Calculated properties

PW6B95-D3(BJ)//ωB97X-D3(BJ) run on gas-phase ligand-exchange reaction SiH₃I + AlH₃ → SiH₄ + AlH₂I (remark: not checked against measurements) finished: reaction enthalpy at 298 K = -76.2 kJ/mol
ωB97M-V//ωB97X-D3(BJ) run on gas-phase reaction SiH₂ClOCH₃ + CH₃OH → SiH₂(OCH₃)₂ + HCl finished: reaction enthalpy at 298 K = -8.8 kJ/mol, Gibbs energy of reaction at 100 °C and 1 bar = 0.5 kJ/mol, Gibbs energy of reaction at 200 °C and 1 bar = 3.4 kJ/mol, Gibbs energy of reaction at 300 °C and 1 bar = 6.3 kJ/mol, Gibbs energy of reaction at 400 °C and 1 bar = 9.3 kJ/mol
PW6B95-D3(BJ)//ωB97X-D3(BJ) run on gas-phase ligand-exchange reaction Sn(CH₃)₄ + Zn(C₂H₅)₂ → Sn(C₂H₅)(CH₃)₃ + Zn(C₂H₅)(CH₃) (remark: not checked against measurements) finished: reaction enthalpy at 298 K = -7.8 kJ/mol
CCSD(T)//ωB97X-D3(BJ) run on gas-phase reaction PtF₆ + CH₃OH → Pt(CH₃O)F₅ + HF (remark: the same calculation in ωB97M-V missed its lab check on transition metals' reaction enthalpies; a species has a lower, rearranged form; strong spin-orbit coupling is left out) finished: reaction enthalpy at 298 K = -154.9 kJ/mol